HSE06 hybrid DFT predicts that the Ba-Pd-Li compound Ba2PdLi in R3m (remark: doubtful: differences from other cells or methods may come from unequal k-meshes, smearings or other settings; without LO-TO splitting) has a highest optical phonon frequency at Γ of 311 1/cm.

HSE06 hybrid DFT predicts that Ba2LaTaO6 (barium lanthanum tantalum oxide) in C2/m (under 10 GPa) (remark: without LO-TO splitting) has a highest optical phonon frequency at Γ of 848 1/cm.

r2SCAN meta-GGA gives BaRu2P2 (barium ruthenium phosphide) in I4/mmm (remark: without LO-TO splitting) a highest optical phonon frequency at Γ of 382 1/cm.

r²SCAN+D3(BJ) predicts that SnTi2S5Te in P1 (remark: without LO-TO splitting) has a highest optical phonon frequency at Γ of 371 1/cm.